Computed values

PBEsol on HSE06 geometries predicts that substitutional Mg in silicon (charge -1, spin 1/2, about C3v symmetry, nucleus: Si with 3 Si at 2.32 to 2.34 Å and 1 Mg at 2.51 Å, 4.17 Å from the atom with the most spin, mean of 3 alike) (remark: rough, as it's sensitive to the k-mesh; the isotropic part lacks core polarization) has a ²⁹Si isotropic hyperfine coupling constant of -7.39 MHz and an A_dip(²⁹Si) (A∥ = A_iso + 2A_dip) of -3.76 MHz.